{"compound": "Cu2AlBiO6", "space_group": "R3, no. 146", "method": "r²SCAN", "mass density [g cm⁻³]": 7.135, "mean nearest-neighbour (NN) spacing [angstrom]": 1.969, "lattice parameter a [angstrom]": 5.187, "unit-cell edge length c [angstrom]": 13.76, "mean distance between the copper site and the 6 closest atoms [angstrom]": 2.098}
{"compound": "SrInCuS3", "space_group": "Cmcm, no. 63", "method": "r²SCAN", "mass density [g cm⁻³]": 4.806, "mean nearest-neighbour (NN) spacing [angstrom]": 2.496, "lattice parameter a [angstrom]": 3.887, "cell length b [angstrom]": 12.73, "unit-cell edge length c [angstrom]": 10.12, "mean distance between the indium site and the 6 closest atoms [angstrom]": 2.664}
{"compound": "AuInTe2", "space_group": "I-42d", "method": "r²SCAN", "mass density [g cm⁻³]": 7.055, "mean nearest-neighbour (NN) spacing [angstrom]": 2.766, "lattice parameter a [angstrom]": 6.440, "unit-cell edge length c [angstrom]": 12.87, "mean distance between the gold site and the 4 closest atoms [angstrom]": 2.742}
{"compound": "GeTl2Se2O8", "space_group": "R-3m, no. 166", "method": "r²SCAN", "mass density [g cm⁻³]": 6.214, "mean nearest-neighbour (NN) spacing [angstrom]": 1.841, "lattice parameter a [angstrom]": 5.636, "mean distance between the germanium site and the 6 closest atoms [angstrom]": 2.449}